Calculated properties

Compound & System & Method & min. d(N–Mo), adsorbate N to surface Mo [Å] \\
\hline
N₂H₄ adsorbed on the clean Mo(110) surface & adsorbed as the whole molecule, 0.89 per square nanometre & rev-vdW-DF2 & 2.29 \\